Simulation summary

RbHgIrF6 in P312 by r2SCAN => mean Bader basin volume (Rb) 27.4 Å³, mean Bader basin volume (Hg) 21.4 Å³, mean Bader basin volume (Ir) 14.1 Å³, mean Bader basin volume (F) 15.8 Å³